Calculated properties

DFT-PBEsol predicts that the band of the antisymmetric C-H stretch of CH3 bonded to N (the highest in wavenumber of 3 such; 5 modes per cell) at the reacting site after the step N-H* + Hf(NMe2)4 → N-Hf(NMe2)3* + HNMe2 on β-Si3N4(10-10) with 4.5 NH2 and 4.5 NH per nm² (1.3 nm² cell) (remark: the product may have lower forms) has an average bond length for the stretching mode of 1.106 Å. rev-vdW-DF2 predicts that the band of the antisymmetric Hf-O stretch of OH bonded to two Hf (one mode per cell) at the reacting site before the step O-H* + O-HfCl3* → (O)2HfCl2* + HCl (earlier: HfCl4 binds at O-H and loses Cl as HCl) on a-HfO₂ with 6.7 surface OH sites per nm² (1.2 nm² surface cell) (remark: one small patch, and a learned potential made the glass) has an average bond length for the stretching mode of 2.134 Å. DFT-PBEsol predicts that the band of the Si-O stretch of OH bonded to Si (one mode per cell) at the reacting site after the step O-H* + RuCp2 → O-Ru(C5H5)* + CpH on OH-terminated α-cristobalite SiO₂(101) with 4.9 single Si-OH groups per nm² (1.6 nm² surface cell) (remark: the product may have lower forms) has an average bond length for the stretching mode of 1.638 Å. DFT-PBEsol gives the band of the Si-H stretch of SiH bonded to three Si (2 modes per cell) at the reacting site after the step PH3(g) → PH2* + H* (at two bonded surface atoms (bare Ge and bare Ge)) on otherwise H-saturated Si(110) surface (1.3 nm² surface cell) (remark: the product may have lower forms) an average bond length for the stretching mode of 1.507 Å.